DFT results

| formula | space group | system | functional | remark | result |
|---|---|---|---|---|---|
| amorphous indium gallium zinc oxide with an atomic ratio of In:Ga:Zn = 2:2:1 | - | 28 In atoms, melt-quench model no. 4, without defects | LAK on r2SCAN geometries | such values missed their lab check, which had only other elements; a learned potential made the glass | avg. ¹¹⁵In QCC magnitude (C_Q, all sites) 227 MHz; magnitude of the ¹¹⁵In quadrupole coupling constant C_Q averaged over the 14 atoms with 5 O nearest neighbors 219 MHz; magnitude of the ¹¹⁵In quadrupole coupling constant C_Q averaged over the 12 atoms with 6 O nearest neighbors 227 MHz |
| a-SiO$_{2}$ with an OH site density of 4.1 sites/nm² | - | reaction O-H* + HfCp(NMe2)3 → O-Hf(C5H5)(NMe2)2* + HNMe2 (HfCp(NMe2)3 = (cyclopentadienyl)tris(dimethylamido)hafnium) at a full inhibitor layer of acetic acid (bound by AcOH + OH* → C2H3O2* + H2O; 3.4 per nm²), less one molecule per cell,, simulation cell cross-section 1.45 nm² | HSE06-D3(BJ)//r2SCAN+rVV10 | not checked against measurements; one patch of a glass that a learned potential made; the slab has a lower form | ΔE$_{rxn}$ (separated reactants → adsorbed products) -1.51 eV; ΔE$_{rxn}$ (separated reactants → separated products) -1.24 eV |
| the gas-phase dissociative ionization e⁻ + SiH2MeCl → SiHMeCl⁺ + H + 2 e⁻ | - | - | r2SCAN-D4//ωB97X-D3(BJ) | not checked against measurements | 0 K thermochemical limit for the reaction 11.09 eV |
| amorphous InGaZnO4 | - | O atom (bonded to 1 In, 1 Ga and 1 Zn; 3.65 Å from the defect) at an O vacancy (charge 0; the missing O was bonded to 2 In and 2 Zn; nearest metals In at 1.4 Å, Zn at 1.8 Å, In at 2.4 Å, Zn at 2.8 Å and In at 3.8 Å) | r2SCAN | such values missed their lab check; a learned potential made the glass | electric quadrupole coupling constant C_Q of the O-17 nucleus 5.09 MHz; η (EFG) 0.24 |
| single Au atom on freestanding 1H-WS$_{2}$ monolayer with two adjacent S vacancies in the top S layer | - | adsorbed state reached from the upper face, periodic substrate layer of 79 atoms | HSE06+rVV10 on r2SCAN+rVV10 geometries | - | E$_{HOMO}$ − E$_{vac}$ (atom side) -5.09 eV; lowest unoccupied level relative to vacuum on the atom side -4.36 eV |
| antipolar orthorhombic (Pbca) ZrO2 with Co on 6.25% of the cation sites and compensating vacancies on 3.12% of the O sites | - | stress-free, one quasi-random Zr30Co2O62 cell | PBEsol | not checked against measurements | ΔE relative to the polar Pca2_1 phase -7.5 meV per formula unit |
| gaseous Cr(CO)5(PF3) | - | - | PBE0-D3(BJ) | - | d(Cr-C), centre to ligand 1.885 Å; d(Cr-P), centre to ligand 2.204 Å; IAO atomic charge at the Cr centre 0.19 e; Bader charge of the central Cr atom 1.07 e |
| H:Si(001)-2×1 | - | band of the scissor of BH2 bonded to Ge and Si (one mode per cell) at the reacting site after the step BH3(g) + H* → BH2* + H2(g) (at a surface Ge atom next to Si), supercell cross-section 2.4 nm² | PBEsol | not checked against measurements; the product may have lower forms; rough, from few k-points | I$_{IR}$ per cell (in-plane, x + y) 150 km/mol |
| reaction of RuO$_{4}$ vapor with 4 equiv of H$_{2}$ gas yielding solid ruthenium and 4 equiv of H$_{2}$O gas | - | - | r2SCAN+rVV10//rev-vdW-DF2 | this method missed its lab check, putting depositions too far uphill | ΔE$_{rxn}$ (electronic) -7.19 eV; Gibbs free energy change at 200 °C for gaseous reactants and products each at 1 bar -6.22 eV; Gibbs free energy change at 300 °C for gaseous reactants and products each at 1 bar -6.18 eV; Gibbs free energy change at 400 °C for gaseous reactants and products each at 1 bar -6.12 eV |
| Ir | Fm-3m | F on Ir's site | r2SCAN + defect scattering theory | - | residual resistivity increase per at.% of defects, dilute limit 4.87 μΩ cm per at.% |
| hexagonal La$_{2}$O$_{3}$ | - | $\mathrm{O_{i}}$-$\mathrm{Si_{La}}$ associate, charge-state-specific ground-state geometry | r2SCAN | not checked against measurements | V$_{rel}$ (q = -1, E$_{F}$ = VBM) 7.8 Å³; relaxation volume for q = -1, E$_{F}$ at the CBM 7.5 Å³; ∂E^f/∂ε$_{biax}$, (001) plane, tensile ε > 0, q = -1, E$_{F}$ = VBM 104 meV/%; strain derivative of the defect formation energy for uniaxial stress along [100] (tensile strain positive), charge state -1, E$_{F}$ at the VBM, minimum over defect orientations -4 meV/%; strain coefficient of the formation energy (tension positive) for uniaxial loading along [100] with free lateral relaxation, most positive over orientations, charge -1, Fermi level at E$_{V}$ 64 meV/% |
| *SiF₂I₂ → *SiFI₂ + *F on t-WSi₂(112) (tetragonal phase, Si-terminated) | - | - | harmonic transition-state theory on RPBE//rev-vdW-DF2 | a lower path, on which other bonds change too, may exist; the reactant is unbound in this method, so this means little | decadic logarithm of the forward rate coefficient in s⁻¹ at 200 °C 1.5; decadic logarithm of the forward rate coefficient in s⁻¹ at 300 °C 3.5; decadic logarithm of the forward rate coefficient in s⁻¹ at 400 °C 4.9 |